CsLiSnBr4Cl2 [C2] by DFT (r2SCAN) → maximum zone-centre phonon frequency ω_max of the modelled cell 293.1 cm^-1, mixing enthalpy with respect to P312 CsLiSnCl6 and P312 CsLiSnBr6 -0.766 meV atom⁻¹